Task: estimate the DFT-PBEsol result for Zr2RuB (P63/mmc).
Answer: elastic constant C33 286.3 GPa, elastic constant C44 77.09 GPa, Poisson's ratio (Hill average) 0.371, longitudinal speed of sound in a polycrystal 5.385 km/s, transverse speed of sound in a polycrystal 2.437 km/s and elastic Debye temperature 324.9 K

Task: estimate the DFT-PBEsol result for BeZnSeTe (P3m1) (-1% biaxial strain in the (0001) plane).
Answer: bulk modulus 67 GPa